Simulation summary

a single Re adatom on Ti(0001) was studied in GGA-PBEsol (remark: the program warned about an electronic state), where its nearest Ti neighbor distance in the transition-state geometry of the most favorable hop equals 2.27 angstrom, its zTS − z_top(clean) for the lowest-barrier hop equals 1.51 angstrom and its absolute value of the Hirshfeld-projected spin moment on the adatom, easiest-hop TS equals 0.00 μB.